Computed values

When a two-dimensional crystal of Ge4H (Br substitution at the outermost H sites) is calculated with DFT (PBE), the mean distance to the nearest neighbour is 2.427 Å, the height between the outermost atoms is 15.46 Å and the distance from a replaced site to the nearest atom of the rest of the film is 2.334 Å. When a two-dimensional crystal of 1T'-molybdenum ditelluride (1-layer-thick film) is calculated with PBE+D3(BJ), the mean distance to the nearest neighbour is 2.732 Å, the height between the outermost atoms is 4.146 Å, the lattice constant a is 3.377 Å and the lattice constant b is 6.341 Å.